Calculated properties

With HISS + one-dimensional multiphonon theory with HSE06 coupling, we obtain for Zn replacing Si (Zn(Si)) in zinc blende SiC (net spin 2 μB at charge 0 and 1 μB at charge -1) (remark: from an extrapolated curve; other routes probably dominate; such values missed their lab check badly, and real capture can be far faster) a direct multiphonon capture cross-section at 300 K (hole capture at charge -1) of 2.6e-16 cm².
Calculations on a Ga dangling bond (backed by two As and one O) with Si in place of the Ga near the interface of Al2O3 on Ga-terminated GaAs(001) (0.5 Å into the GaAs from interface 2, the lower cation-terminated (001) face of GaAs against Al2O3) with HSE06 (remark: one site in one model) yield a net spin moment (charge state -2) of 0.00 μB, a length of the Si atom's shortest bond, to As (charge state -2) of 2.479 Å and an intrinsic atomic orbital (IAO) charge of the Si atom (charge state -2) of -0.04 e.
Calculations on In on Cd's site in zinc-blende CdTe (F-43m) with HSE06 yield a distance from the In atom to its nearest neighbour, Te (charge +1) of 2.79 Å and a displacement of the In atom from the lattice site (charge +1) of 0.01 Å.
Calculations on the gas-phase reaction WF6 + SiH3OSiOSiH3 → W(SiF(OSiH3)2)F5 (second reactant: a molecular model of a twofold Si, which is a silylene; surface modeled: silica) with ωB97M-V//ωB97X-D3(BJ) (remark: not checked against measurements) yield a Gibbs energy of reaction at 400 °C and 1 bar of -21.8 kJ/mol.